Task: estimate the r²SCAN+rVV10 shifted to the HSE06 gap result for KNi(N$_2$HS$_2$)(CN)$_2$ (P2$_1$/c).
Answer: calculated offset of the absorption onset above the band gap 0.01 eV, E$_{onset}$ (direct absorption, α = 10/μm) 2.51 eV, α at 589 nm (direct transitions only) 0.00 per μm and ideal solar conversion efficiency of a 0.5 micron thick PV cell without phonon-assisted absorption 13.0 %

Q: What does r²SCAN shifted to the HSE06 gap give for sarabauite (CaSb$_{10}$O$_{10}$S$_6$)?
A: The calculated offset of the absorption onset above the band gap is 0.05 eV, the E$_{onset}$ (direct absorption, α = 10/μm) is 3.16 eV, the α at 589 nm (direct transitions only) is 0.00 per μm and the ideal solar conversion efficiency of a 0.5 micron thick PV cell without phonon-assisted absorption is 11.0 %.